[r²SCAN+U] MgFeAlO4 (P4122): bulk over shear modulus = 2.04, longitudinal sound speed = 8.92 km/s, transverse sound speed = 4.86 km/s, mean sound speed = 5.42 km/s, Debye temperature = 752 K, minimum lattice thermal conductivity = 2.3 W/(m K); vs experiment: MgFeAlO4 (spinel, Fd-3m): Debye temperature 500 K
[r2SCAN] CeK2Li2S4 (#12): distance to the next valence band = 0.08 eV